Calculated properties

Al3InSi2S2 in C2 by mBEEF -> energy of mixing from Al2SiS and In2SiS in the I-42d structure -1.980 meV/atom